Calculated properties

r2SCAN run on a-InGaZnO₄ at a low density of 5.24 g/cm³, In atom (bonded to 5 O; 3.85 Å from the defect) at an O vacancy holding one H (charge +1; as H on metal; the missing O was bonded to 1 Ga and 2 Zn; nearest metals Ga at 1.6 Å, Zn at 2.0 Å, Zn at 2.1 Å, Zn at 3.4 Å and Ga at 3.6 Å) (remark: not checked against measurements; a learned potential made the glass; without the cell's charged background, about 0.2 eV higher per unit of positive charge; with the core hole its sign may differ) finished: In 1s binding energy shift in the initial-state approximation, relative to the In mean in the pristine film = -0.26 eV, initial-state indium 1s core-electron binding energy minus that of the same atom without the defect = 0.08 eV